DFT results

Formula & System & Functional & Bond length from Cu to HS [Å] & Shortest bond length from Cu to water [Å] & Longest bond length from Cu to water [Å] \\
\hline
aqueous [Cu(HS)(H2O)4]⁺ & square pyramidal, doublet; ligand, in any protonation state: sulfide & B3LYP-D4/C-PCM with no outer waters & 2.293 & 2.054 & 2.281 \\